DFT results

Q: What does PBEsol give for Ta1 W7 (P4/mmm, no. 123)?
A: The density of states within about 0.4 eV of the Fermi level is 0.405 states/eV per atom.

Task: estimate the LDA result for Rh3 Ti5 (P63/mcm, no. 193).
Answer: density of states within about 0.4 eV of the Fermi level 1.223 states/eV per atom

Task: estimate the mBEEF result for the Pb(Al) defect in Al1 Fr2 Sb2 (C2/c, no. 15) (1-in-6 replacement) (remark: doubtful: the average over energy may be far from the value at the Fermi level itself, and can even change the other way).
Answer: density of states within about 0.4 eV of the Fermi level 0.753 states/eV per atom

Q: What does HSE06 give for the Nb(Cr) defect (14-fold site) in Cr (Pm-3n, no. 223) (1-in-32 replacement)?
A: The density of states within about 0.4 eV of the Fermi level is 0.420 states/eV per atom.

Q: What does r2SCAN give for the W(Ca) defect in Ca1 Cd2 (P63/mmc, no. 194) (1-in-12 replacement)?
A: The density of states within about 0.4 eV of the Fermi level is 0.506 states/eV per atom.

Q: What does TM give for the Fe(Rh) defect in Ga1 Rh1 V6 (Pm-3, no. 200) (1-in-4 replacement)?
A: The density of states within about 0.4 eV of the Fermi level is 1.040 states/eV per atom.

Q: What does HSE12s give for Ge6 Si1 Sn5 (P1, no. 1)?
A: The density of states within about 0.4 eV of the Fermi level is 0.052 states/eV per atom.

Task: estimate the HSE12s result for Co8Fe3Ru3Ni2 (Fmm2).
Answer: density of states within about 0.4 eV of the Fermi level 0.306 states/eV per atom, spin polarisation near the Fermi level -32.77 % and largest spin moment on one atom 3.351 μB

Task: estimate the optPBE-vdW result for Fe substituting for Co in CaCo2SiP (I4mm) (1 in 10).
Answer: density of states within about 0.4 eV of the Fermi level 0.596 states/eV per atom

Task: estimate the LDA result for the Sc(Ti) defect (site 2 of 2) in Hf2 S1 Se7 Ti2 (P3m1, no. 156) (with 25% scandium) (remark: doubtful: the average over energy may be far from the value at the Fermi level itself, and can even change the other way).
Answer: density of states within about 0.4 eV of the Fermi level 0.298 states/eV per atom

Task: estimate the HSE06 result for the Mn(Co) defect (site 1 of 2) in orthorhombic Co2Si (1-in-16 replacement).
Answer: density of states within about 0.4 eV of the Fermi level 0.236 states/eV per atom, spin polarisation near the Fermi level 5.09 %, net spin moment of the cell 18.89 μB and largest spin moment on one atom 3.576 μB

Task: estimate the HSE06 result for the neutral Au(Ti) defect (8-fold site) in Al1 Au2 In1 Pd2 Ti2 (P-4m2, no. 115) (32-atom supercell) (remark: doubtful: the average over energy may be far from the value at the Fermi level itself, and can even change the other way).
Answer: density of states within about 0.4 eV of the Fermi level 0.370 states/eV per atom

Task: estimate the BEEF-vdW result for a neutral Hf vacancy in HfPd2In (P4/mmm) (32-atom cell).
Answer: density of states within about 0.4 eV of the Fermi level 0.544 states/eV per atom

Task: estimate the r²SCAN-L result for Au1 Co1 Sn2 (P-3m1, no. 164).
Answer: density of states within about 0.4 eV of the Fermi level 0.588 states/eV per atom

Q: What does LDA give for the Mo(V) defect in VO2(R) (1-in-8 replacement)?
A: The density of states within about 0.4 eV of the Fermi level is 0.665 states/eV per atom, the spin polarisation near the Fermi level is 35.59 %, the net spin moment of the cell is 7.679 μB and the largest spin moment on one atom is 1.099 μB.

Task: estimate the PBEsol result for the Mn(Sb) defect in Ba2 Mg1 O6 Sb1 (Fm-3m, no. 225) (1-in-4 replacement).
Answer: density of states within about 0.4 eV of the Fermi level 0.629 states/eV per atom, spin polarisation near the Fermi level -7.62 %, net spin moment of the cell 0.780 μB and largest spin moment on one atom 0.063 μB

Task: estimate the PBEsol result for the Ta(Ti) defect in Al7 Ti1 (P2/m, no. 10) (1-in-4 replacement).
Answer: density of states within about 0.4 eV of the Fermi level 0.470 states/eV per atom

Task: estimate the r2SCAN result for the neutral Si(i) defect in P3 Pd1 Si2 (Imm2, no. 44) (30-atom supercell) (remark: doubtful: the average over energy may be far from the value at the Fermi level itself, and can even change the other way).
Answer: density of states within about 0.4 eV of the Fermi level 0.154 states/eV per atom

Q: What does r2SCAN give for the In(Al) defect in Al3 Au7 (P63mc, no. 186) (1-in-12 replacement)?
A: The density of states within about 0.4 eV of the Fermi level is 0.267 states/eV per atom.

Task: estimate the OFR2 result for a neutral Sb vacancy in Sc2SbTe (R-3m) (28-atom cell).
Answer: density of states within about 0.4 eV of the Fermi level 0.630 states/eV per atom

Q: What does r2SCAN give for a two-dimensional crystal of Nb2 Pt1 S6?
A: The density of states within about 0.4 eV of the Fermi level is 0.132 states/eV per atom.

Task: estimate the PBEsol result for the neutral Ga(Se) defect in Ba1 Cu2 Ga1 Se4 (I-42m, no. 121) (32-atom supercell).
Answer: density of states within about 0.4 eV of the Fermi level 0.290 states/eV per atom

Task: estimate the mBEEF result for Zn substituting for Co (site 1 of 4) in Fe3Co7 (P-6m2) (14.3% Zn).
Answer: density of states within about 0.4 eV of the Fermi level 0.782 states/eV per atom, spin polarisation near the Fermi level -61.60 %, net spin moment of the cell 18.23 μB and largest spin moment on one atom 2.715 μB

Q: What does SG4 give for the neutral V(Ni) defect (4-fold site) in Ni5 Pt1 Se8 (I-4m2, no. 119) (28-atom supercell)?
A: The density of states within about 0.4 eV of the Fermi level is 0.577 states/eV per atom.